Calculated properties

## BaCdO2 [Pnma], temperature: 300, carriers: electrons, doping: 19
DFT (r2SCAN) results
AMSET-calculated n-type mobility at 300 K along the axis with the second-highest mobility: 91 cm² V⁻¹ s⁻¹
polar optical phonon (POP) fraction of intrinsic electron scattering at 300 K: 100 %
polar optical phonon scattering rate of electrons in the pure crystal at 300 K: 55.5 per ps
μe (n = 10¹⁹ cm⁻³, 300 K, AMSET): 105 cm² V⁻¹ s⁻¹
electron conductivity σn at 300 K (10¹⁹ electrons/cm³, AMSET): 169 S/cm
peak n-type thermoelectric power factor S²σ at 300 K along the most favorable axis, from AMSET: 3.4 μW/(cm K²)

## Li2Si2O5 [Ccc2], temperature: 300, carriers: electrons, doping: 19
DFT (r2SCAN) results
AMSET-calculated n-type mobility at 300 K along the axis with the second-highest mobility: 94 cm² V⁻¹ s⁻¹
polar optical phonon (POP) fraction of intrinsic electron scattering at 300 K: 74 %
polar optical phonon scattering rate of electrons in the pure crystal at 300 K: 24.6 per ps
μe (n = 10¹⁹ cm⁻³, 300 K, AMSET): 43 cm² V⁻¹ s⁻¹
electron conductivity σn at 300 K (10¹⁹ electrons/cm³, AMSET): 68 S/cm
peak n-type thermoelectric power factor S²σ at 300 K along the most favorable axis, from AMSET: 3.3 μW/(cm K²)